First-principles data

## tetragonal Al2Cu (space group I4/mcm, no. 140), Mn_Cu-C_i pair, θ-type cell of 96 sites, r = 3.99 Å, 1 common host neighbour, 4 Al around C
r2SCAN results
d_min(C-Al): 1.94 angstrom